r²SCAN predicts that ScMgZn4 (space group F-43m) has a N_3d(E_F) of Sc in states/(eV·Sc atom) of 0.91 and a N_3d(E_F) of Zn in states/(eV·Zn atom) of 0.008.
r2SCAN+rVV10 gives InNa3Br4 (space group P2/c) an energy above the convex hull of 40 meV per atom, a cohesive energy of 2.99 eV/atom and a mass per unit volume of 3.69 g/cm3.
r²SCAN predicts that PbAgSF (space group P4/nmm) has a magnitude of C_Q(S) of 4.86 MHz, a highest zero-field quadrupole resonance frequency of the S nuclei of 2.43 MHz, a V_zz(F) of 0.72 ×10²¹ V/m² and a F quadrupolar asymmetry parameter η_Q of 0.00.
r2SCAN with spin–orbit coupling predicts that ZrAg2Te3 (space group C2/m) has a spin-orbit-induced spin splitting in the valence band of 0.00 meV, a linear spin-splitting coefficient for holes of 0.00 eV Å, a SOC-induced conduction-band spin splitting of 0.00 meV and a spin-splitting coefficient α for conduction electrons of 0.00 eV Å.
r2SCAN+rVV10 predicts that TiPdTe2 (space group P21/c) has a Fermi-level DOS including spin-orbit effects of 0.13 per eV per atom.
r2SCAN+rVV10 gives PtTeSe4 (space group C2/m) an effective electron mass in the a direction of 0.30 m₀, an electron effective mass along the b axis of 0.30 m₀ and an effective mass of electrons along the ab-plane normal of 0.48 m₀.
r²SCAN gives Cu6HfSc (space group Pmm2) a B_0 of 136 GPa.
r2SCAN+rVV10 predicts that VCuCs2S4 (space group Fddd) has a hydrostatic pressure coefficient of the energy gap of 7.2 meV/GPa, a calculated V(dE_g/dV) of -0.16 eV, a calculated direct-gap volume deformation potential a_V of -0.25 eV and a bulk modulus of 21.6 GPa.
r²SCAN predicts that ordered Hg0.5Zn0.5S (space group Pna21) has a ratio of bulk to shear moduli (K/G) of 2.87, a longitudinal elastic wave velocity (v_l) of 4.04 km/s, a transverse sound velocity of 1.97 km/s, an average speed of sound of 2.21 km/s, a T_D of 233 K and a glass limit of κ_lat of 0.56 W m⁻¹ K⁻¹.
r²SCAN gives Ag4Te (space group I4/m) an Ag–Ag nearest-neighbor distance of 2.88 Å and a shortest Ag–Te bond length of 3.08 Å.
r²SCAN predicts that Fr2KRhF6 (space group Fm-3m) has a K 3p orbital occupancy per atom of 6.0, a barycentre of the filled part of the K 3p band referenced to the valence band edge E_v of -12.33 eV, a Rh 4d orbital occupancy per atom of 7.1, a barycentre of the filled part of the Rh 4d band referenced to the valence band edge E_v of -1.72 eV, a F 2p orbital occupancy per atom of 5.7 and a barycentre of the filled part of the F 2p band referenced to the valence band edge E_v of -3.87 eV.
r²SCAN gives CsPt(PO4)2 (space group R-3) a plasma frequency ω_p of 0.76 eV, a square root of the mean-square Fermi velocity of 1.04 ×10⁵ m/s, a ρ_0 × λ of 127 ×10⁻¹⁶ Ω m², a minimum plasma energy ħω_p of 0.18 eV, an ω_p,max of 0.93 eV and a resistivity–mean free path product along the best axis of 89.7 ×10⁻¹⁶ Ω m².